First-principles data

[G₀W₀@r2SCAN + r2SCAN relaxation energies] beta-Ga2O3 (space group C2/m), As on Ga's site, on the 4i site with 6 O neighbours at a mean 2.00 Å (remark: the host's gap may be too narrow; not converged with the cell's size; not checked against measurements): transition level above valence band (+2/0) = 3.28 eV